Computed values

We ran SevenNet-l3i5 (machine-learned potential) on Sn2GeC5 (P3m1) and found that its lowest ω_opt(Γ) (< 0 if imaginary) is -525.8 cm^-1.
We ran DFT-PBEsol on hexagonal SnGe (P6₃mc) (+1.2% uniaxial strain along [0001]) and found that its lowest ω_opt(Γ) (< 0 if imaginary) is 37.78 cm^-1.
We ran DFT-PBE on CsCl-type CaTl (+1.12% shear strain between [001] and [110]) and found that its lowest ω_opt(Γ) (< 0 if imaginary) is 120.4 cm^-1.
We ran rev-vdW-DF2 on hexagonal BN (+1.12% shear strain between [1-100] and [11-20]) and found that its lowest ω_opt(Γ) (< 0 if imaginary) is 35.98 cm^-1.
We ran DFT-PBEsol on RuAl2 (I4/mmm) (at 20 GPa) and found that its lowest ω_opt(Γ) (< 0 if imaginary) is 306.4 cm^-1.
We ran PBE+D3(BJ) on 1T-SnSe₂ (+1.5% biaxial strain in the (0001) plane) and found that its lowest ω_opt(Γ) (< 0 if imaginary) is 125.7 cm^-1.
When tetragonal La₂ZnSiO₆ (P4/mmm) is calculated with DFT-PBEsol, the lowest ω_opt(Γ) (< 0 if imaginary) is -122.9 cm^-1.
We ran Stillinger-Weber (force field) on trigonal Zn₂SeTe (P3m1) (at 2 GPa) and found that its lowest ω_opt(Γ) (< 0 if imaginary) is 76.54 cm^-1.
We ran PET-MAD-S 1.6 (machine-learned potential) on orthorhombic In₃P₂As (Imm2) and found that its lowest ω_opt(Γ) (< 0 if imaginary) is 60.31 cm^-1.
When HfZrO4 (P-4m2) is calculated with DFT-PBEsol, the lowest ω_opt(Γ) (< 0 if imaginary) is 110.4 cm^-1.
When C11b NbSi₂ (I4/mmm) (+1% biaxial strain in the (001) plane, other dimensions held) is calculated with PET-OMat-S (machine-learned potential), the lowest ω_opt(Γ) (< 0 if imaginary) is 224.0 cm^-1.
When monoclinic MgCdCo₂O₄ (Pm) is calculated with PET-OMat-S (machine-learned potential) (remark: not the ground state), the lowest ω_opt(Γ) (< 0 if imaginary) is 61.52 cm^-1.
We ran MACE-MPA-0 (machine-learned potential) on Ti2MoCN2 (P-3m1) and found that its lowest ω_opt(Γ) (< 0 if imaginary) is -179.9 cm^-1.
We ran PET-OMat-S (machine-learned potential) on monoclinic Ga₃Al₃P₂N₄ (Cm) and found that its lowest ω_opt(Γ) (< 0 if imaginary) is 136.9 cm^-1.
We ran DFT-PBEsol on an atomically thin sheet of ScBCO and found that its lowest ω_opt(Γ) (< 0 if imaginary) is -132.4 cm^-1.
We ran DFT-PBE on orthorhombic PbGe₇ (Pmm2) and found that its lowest ω_opt(Γ) (< 0 if imaginary) is 40.61 cm^-1.
We ran PBE+D3(BJ) on trigonal Ga₄SeS₃ (P3m1) (+1.5% biaxial strain in the (0001) plane) and found that its lowest ω_opt(Γ) (< 0 if imaginary) is 20.35 cm^-1.
We ran PBE+D3(BJ) on trigonal Mo₄S₂Se₃Te₃ (P3m1) and found that its lowest ω_opt(Γ) (< 0 if imaginary) is 19.86 cm^-1.
When LiAuF6 (R-3) (-1.6% biaxial strain in the (0001) plane) is calculated with DFT-PBEsol, the lowest ω_opt(Γ) (< 0 if imaginary) is 111.8 cm^-1.
We ran PET-OMat-S (machine-learned potential) on trigonal ZrTaN₂ (P3̄m1) and found that its lowest ω_opt(Γ) (< 0 if imaginary) is 120.6 cm^-1.
When trigonal Ga₄TeSe₂S (P3m1) (-1.2% biaxial strain in the (0001) plane) is calculated with PBE+D3(BJ), the lowest ω_opt(Γ) (< 0 if imaginary) is 19.85 cm^-1.
We ran DFT-PBE on an atomically thin sheet of GeSe and found that its lowest ω_opt(Γ) (< 0 if imaginary) is 69.74 cm^-1.
When hexagonal Ir₂Si (P6₃/mmc) is calculated with MACE-MPA-0 (machine-learned potential), the lowest ω_opt(Γ) (< 0 if imaginary) is -181.2 cm^-1.
We ran DFT-PBE on cubic Cu₂FeH₆ (Fm3̄m) and found that its lowest ω_opt(Γ) (< 0 if imaginary) is -580.0 cm^-1.
We ran PET-OMat-S (machine-learned potential) on tetragonal ThBi₂ (P4/nmm) and found that its lowest ω_opt(Γ) (< 0 if imaginary) is 38.09 cm^-1.
When trigonal Se (P3121) (+1% biaxial strain in the (0001) plane) is calculated with DFT (LDA) (remark: doubtful: it relaxed to a cell whose proportions differ from the given one's by over 8%), the lowest ω_opt(Γ) (< 0 if imaginary) is 133.3 cm^-1.
We ran SevenNet-0 (machine-learned potential) on trigonal Hf₂MoCN₂ (P3̄m1) and found that its lowest ω_opt(Γ) (< 0 if imaginary) is 86.31 cm^-1.
When hexagonal AlGa₅N₆ (P6̄m2) is calculated with PBE+D3(BJ), the lowest ω_opt(Γ) (< 0 if imaginary) is -31.04 cm^-1.
When fluorite-type Al₂Au is calculated with BLYP, the lowest ω_opt(Γ) (< 0 if imaginary) is 208.0 cm^-1.
We ran PET-OMat-S (machine-learned potential) on tetragonal Mn₃Fe₃Sn₂ (P4mm) and found that its lowest ω_opt(Γ) (< 0 if imaginary) is 111.1 cm^-1.
We ran DFT-PBE on cubic GeSi₇ (P4̄3m) and found that its lowest ω_opt(Γ) (< 0 if imaginary) is 118.5 cm^-1.
When PtZrP2 (P4/nmm) is calculated with DFT (r2SCAN), the lowest ω_opt(Γ) (< 0 if imaginary) is -99.96 cm^-1.